According to GLLB-SC, GaAl7P2As6 (space group No. 6) has a hole mass (harmonic mean over directions) of 0.297 m_e. According to r2SCAN+D3(BJ), C34H16 (space group No. 14) (-2.25% biaxial strain in the (001) plane, other dimensions held) has a hole mass (harmonic mean over directions) of 2.229 m_e. At the r2SCAN level, RbTaP2O8 (space group No. 12) (+1% uniaxial strain along [001]) (remark: doubtful) shows a hole mass (harmonic mean over directions) of 3.613 m_e. According to PBEsol, Rb4AuH3 (space group No. 69) has a hole mass (harmonic mean over directions) of 0.954 m_e. According to LDA, Cd2Al3GaTe8 (space group C2) has a hole mass (harmonic mean over directions) of 0.323 m_e. According to TM, C6H18B3Cl6N3Pb3 (space group No. 161) (remark: doubtful) has a hole mass (harmonic mean over directions) of 1.886 m_e. According to PBEsol, BaZrTi2O7 (space group C2) (remark: doubtful) has a hole mass (harmonic mean over directions) of 2.962 m_e. According to r2SCAN, CsHgTlCl6 (space group No. 149) (+2% uniaxial strain along [11-20]) (remark: doubtful) has a hole mass (harmonic mean over directions) of 8.192 m_e. According to r2SCAN+D3(BJ), C14H12N2S4 (space group No. 2) (at 2 GPa) has a hole mass (harmonic mean over directions) of 2.848 m_e. At the r2SCAN+D3(BJ) level, OsO4 (space group No. 121) (at 2 GPa) shows a hole mass (harmonic mean over directions) of 3.671 m_e. According to LDA, C4H4O2 (space group No. 4) (remark: doubtful) has a hole mass (harmonic mean over directions) of 2.826 m_e. At the PBEsol level, hexagonal SrNiO3 (space group No. 194) shows a hole mass (harmonic mean over directions) of 3.253 m_e and a median energy of the optical transitions of 2.962 eV.